DFT results

Mg9In14GeS32 (space group P1), (001) slab / r2SCAN (remark: may be polar) / surface energy: 0.49 J/m2